{"compound": "amine-functionalized monoclinic HfO2(001) bearing 3.8 bridging NH2 and 3.8 bridging OH groups per square nanometer", "system": "reaction Mo(CO)6 → Mo(CO)5* + CO, 1.06 nm² supercell", "method": "ωB97M-V//r²SCAN+rVV10", "remark": "not checked against measurements; the slab has a lower form", "reaction energy to the adsorbed products, relative to the separated reactants [eV]": 0.06, "reaction energy from the separated reactants to the separated products [eV]": 0.28, "desorption energy of the gaseous by-product [eV]": 0.22}